monoclinic CrFeSi2 (P21), +3% strain along [100], no Poisson relaxation | PBEsol | average nearest-neighbor distance ⟨d_NN⟩: 2.291 Å | minimum first-shell distance around Si: 2.250 Å | longest Si bond length in the first coordination shell: 2.942 Å
C (Fd-3m), -1% biaxial strain in the (001) plane | PBE | calculated E_g (direct): 5.509 eV [measured: unstrained C (diamond, Fd-3m): smallest direct gap = 7.3 eV]